Calculated properties

Q: What does DFT-LDA give for Cd2HgF6 [#71]?
A: The longest distance from Cd to its first shell of neighbours is 2.308 Å.

Task: estimate the vdW-DF2 result for ReMoO6 [#99].
Answer: elastic constant C33 180.3 GPa, elastic constant C44 55.33 GPa, Poisson's ratio (Hill average) 0.283, longitudinal speed of sound in a polycrystal 7.083 km/s, transverse speed of sound in a polycrystal 3.895 km/s and elastic Debye temperature 530.9 K

Q: What does r2SCAN+D3(BJ) give for ordered Bi2S1.5Te1.5 [#12]?
A: The density is 6.958 g/cm³, the mean distance to the nearest neighbour is 2.851 Å, the lattice constant a is 20.91 Å, the lattice constant b is 4.195 Å, the lattice constant c is 7.173 Å and the β of the conventional cell is 93.96 °.

Q: What does MACE-MPA-0 (machine-learned potential) give for Mo5Co3Pt2 [#123]?
A: The energy of formation is -0.08 eV per atom.

Q: What does PET-OMat-S (machine-learned potential) give for SnSi4C5 [P3m1] (-1.2% biaxial strain in the (0001) plane)?
A: The lowest optical phonon at the zone centre (negative if imaginary) is 93.68 cm⁻¹.

Task: estimate the DFT (PBEsol) result for a 2D sheet of ZrSe2 (zirconium(IV) selenide) (+2.4% uniaxial strain along a shortest lattice vector) (remark: without LO-TO splitting).
Answer: top optical phonon 252 cm⁻¹

Task: estimate the MS2 result for a sheet of ScAsSe2Te (on the lattice of ScSbSe2Te) (remark: doubtful).
Answer: ionization potential 5.00 eV

Task: estimate the DFT (PBE) result for TiPdGe [P-62m] (remark: doubtful).
Answer: density of states within about 0.2 eV of the Fermi level 0.497 states/eV per atom